[GGA-PBEsol] Ca2PtN2 (I4/mmm): room-temperature resistivity = 33.0 μΩ-cm
[r²SCAN-L] Mo4AuC2As (P-6m2, hexagonal): ΔH_f = -0.03 eV per atom